{"formula": "amorphous SiO₂ with 4.1 OH per 100 Å² of surface", "case": "PCl3 adsorbed, simulation cell cross-section 1.45 nm²", "xc": "transition-state theory on ωB97M-V//r²SCAN+rVV10", "remark": "not checked against measurements; one patch of a glass that a learned potential made; the slab has a lower form", "Arrhenius activation energy of molecular desorption (250 °C) [eV]": 0.56, "log10 of the rate constant of molecular desorption in s⁻¹ (150 °C)": 9.2, "log10 of the rate constant of molecular desorption in s⁻¹ (250 °C)": 10.5, "log10 of the rate constant of molecular desorption in s⁻¹ (350 °C)": 11.4, "log10 of the rate constant of molecular desorption in s⁻¹ (450 °C)": 12.0}